LDA run on HfFeRhAl [F-43m], (110) surface, 10.8 Å film finished: electronic density of states near the Fermi level (within about 0.2 eV) = 0.676 states/eV per atom, spin polarisation of the electronic states near the Fermi level = -33.44 %, max. atomic spin moment ms = 1.415 μ_B
r2SCAN run on Pt2Cu3 [C2/m], neutral C interstitial, 30-atom cell finished: max. displacement of host atoms = 0.174 Å
optB88-vdW run on Ruddlesden-Popper Fe₂O₇Sr₃, substitutional N on the O site (site 1 of 3), 1 out of 28 finished: electronic density of states near the Fermi level (within about 0.4 eV) = 0.298 states/eV per atom, spin polarisation of the electronic states near the Fermi level = -29.51 %, net magnetic moment of the simulation cell (spin only) = 25.85 μ_B, max. atomic spin moment ms = 2.684 μ_B
rMS-RPBEl run on Cu3Au-type Pt₃Sn, substitutional Ge on the Sn site, 1 out of 8 (remark: doubtful: it includes the strain energy of another functional's geometry) finished: substitutional energy = 0.6 eV